With r²SCAN with core polarisation, we obtain for the NV⁻ defect in diamond containing 0.685% carbon-13 and strained by (−1.5, +1.5, 0)% an A_iso(¹³C, C1) of 152 MHz.